{"compound": "ordered Hf₀.₅Ti₀.₅Si₀.₅Ge₀.₅Te₄", "system": "nanosheet", "method": "LDA+SOC", "remark": "doubtful: it includes the strain energy of another functional's geometry", "mixing energy relative to isostructural HfTiGe₂Te₈ and HfTiSi₂Te₈ sheets [meV/atom]": 0.303}